At the a mean-field microkinetic model on optB88-vdW//rev-vdW-DF2 (worse than guessing on published processes) level, thermal ALD of Ni2Si on Ni-terminated δ-Ni2Si(100) (axes b < a < c) from Ni(CH2CHCH2)Cp, then SiH3N(CH3)2 (doses: 10 Pa for 2 s then 100 Pa for 10 s, with 5 s purges) (remark: this model missed its lab check; growth from the precursor alone may be false; the precursor already loosens a ligand as it lands; the model has no sink for the precursor's carbon, so any that stays limits growth; saturation is unsure, as dense layers rebuild the surface; no growth of Ni2Si, with solid C favoured; that may be false, as this functional puts deposition too far uphill; not yet steady) shows a net number of Ni atoms deposited per unit area per cycle at 100 °C of 0.00 atoms/nm² and a net number of Si atoms deposited per unit area per cycle at 100 °C of 0.00 atoms/nm².

According to a mean-field microkinetic model on RPBE//rev-vdW-DF2 (worse than guessing on published processes), thermal ALD of NiSi2 on Si-terminated NiSi2(111) from Ni(CH2CHCH2)Cp, then SiCl4, then H2 (doses: 10 Pa for 2 s then 100 Pa for 10 s then 100 Pa for 10 s, with 5 s purges) (remark: this model missed its lab check; growth from the precursor alone may be false; the model has no sink for the precursor's carbon, so any that stays limits growth; saturation is unsure, as dense layers rebuild the surface; no growth of NiSi2, with solid C favoured; that may be false, as this functional puts deposition too far uphill; not yet steady) has a net number of Ni atoms deposited per unit area per cycle at 200 °C of 0.0062 atoms/nm², a net number of Si atoms deposited per unit area per cycle at 200 °C of 0.00 atoms/nm², a net number of Ni atoms deposited per unit area per cycle at 300 °C of 0.015 atoms/nm², a net number of Si atoms deposited per unit area per cycle at 300 °C of 0.00 atoms/nm², a net number of Ni atoms deposited per unit area per cycle at 400 °C of 0.0078 atoms/nm² and a net number of Si atoms deposited per unit area per cycle at 400 °C of 0.00 atoms/nm².

At the a mean-field microkinetic model on optB88-vdW//rev-vdW-DF2 (worse than guessing on published processes) level, the thermal ALD recipe for NiSi with the nickel precursor [Ni(Cp)(NO)] dosed before the co-reactant SiH₂Cl₂ on (111)-oriented, Ni/Si-terminated NiSi (doses: 10 Pa for 2 s then 100 Pa for 10 s, with 5 s purges) (remark: this model missed its lab check; the model has no sink for the precursor's carbon, so any that stays limits growth; some by-products' volatility is assumed; saturation is unsure, as dense layers rebuild the surface; no growth of NiSi, with solid Si3N4 favoured; that may be false, as this functional puts deposition too far uphill) shows a net number of Ni atoms deposited per unit area per cycle at 100 °C of 0.00 atoms/nm² and a net number of Si atoms deposited per unit area per cycle at 100 °C of 0.00 atoms/nm².